PET-MAD-S 1.6 (machine-learned potential) predicts that KNCO (R3m) has an atomic volume of 19.9 Å3/atom.
evGW0@r2SCAN predicts that chalcopyrite AgInSe2 (I-42d) (+0.8% uniaxial strain along [001]) has a calculated direct gap E_g,dir of 0.718 eV and a median of the optical transition energies of 4.730 eV. In experiments on unstrained AgInSe2 (I-42d), the band gap is 1.18 eV.